DFT results

When an O atom (bonded to 2 In and 2 Ga; 2.98 Å from the defect) at interstitial H (charge +1; as a hydroxyl; nearest metals Ga at 2.4 Å, Ga at 2.5 Å, In at 2.7 Å, Ga at 2.8 Å and In at 3.5 Å) in a-InGaZnO4 (low density, 5.53 g/cc) is calculated with r²SCAN (remark: not checked against measurements; a learned potential made the glass; without the cell's charged background, about 0.2 eV higher per unit of positive charge; with the core hole its sign may differ), the initial-state O 1s core-level shift (CLS) from the mean O binding energy in the defect-free film is 0.35 eV and the ΔE_B(O 1s, initial state) with respect to the same site in the defect-free cell is 0.11 eV.